Within PBEsol against the same structure, rock-salt HfN [Fm-3m] (compare: structure) is found to have a PBEsol energy above the lower-energy polymorph reported for this attempt of 19 meV atom⁻¹.